ordered Ge0.75Si0.25O2 (C2), +3% uniaxial strain along [100], other dimensions held by HSE06@PBE => calculated lowest direct band-gap energy E_dir 5.449 eV
YInN2 (R-3m) by GW (G0W0 from PBEsol) => calculated lowest direct band-gap energy E_dir 2.634 eV
MoS8W2Zr (P-6m2) by GFN1-xTB (tight binding) (remark: doubtful: it relaxed to a cell whose proportions differ from the given one's by over 8%) => calculated lowest direct band-gap energy E_dir 0.598 eV
SrBiO2I (Cmcm) by hybrid DFT (HSE06) => calculated lowest direct band-gap energy E_dir 4.317 eV
KLiH2Se2 (P-4m2) by DFT-PBEsol => calculated lowest direct band-gap energy E_dir 2.326 eV
Ba2ClN (R-3m), on the lattice of Pb2NCl by DFT (LDA) => calculated lowest direct band-gap energy E_dir 0.243 eV
Ge6PbSi4Sn (Pm) by DFT (r2SCAN) => calculated lowest direct band-gap energy E_dir 0.423 eV
O6Si2Sn (C2), +1.5% uniaxial strain along [100] by DFT-PBE => calculated lowest direct band-gap energy E_dir 3.610 eV
InGaP2 (P3m1), +3% shear strain between [11-20] and [1-100] by DFT-PBE => calculated lowest direct band-gap energy E_dir 0.621 eV; vs observed: unstrained Ga0.5In0.5P (alloy, F-43m): band gap 1.85 eV (direct)
O2Ti (P3221), -0.8% uniaxial strain along [1-100] by hybrid DFT (HSE06) => calculated lowest direct band-gap energy E_dir 5.140 eV; vs observed: unstrained O2Ti (anatase, I41/amd): smallest direct gap 3.5 eV
hexagonal Li3P (P63/mmc) by GW (G0W0 from PBEsol) => calculated lowest direct band-gap energy E_dir 2.926 eV
ordered MgSn0.5Ge0.5O3 (R3) by GW (G0W0 from PBEsol) => calculated lowest direct band-gap energy E_dir 5.046 eV